Formula, Symmetry, Theory, Result
PbB₄S₇, "Pmn2₁, no. 31", r2SCAN, mean Bader effective charge Q_B of Pb 1.15 e; mean Bader effective charge Q_B of B 1.61 e; mean Bader effective charge Q_B of S -1.08 e
In₂Cr₃O₈, "C2/m, no. 12", r²SCAN+U, mean Bader effective charge Q_B of In 2.00 e; mean Bader effective charge Q_B of Cr 1.93 e; mean Bader effective charge Q_B of O -1.22 e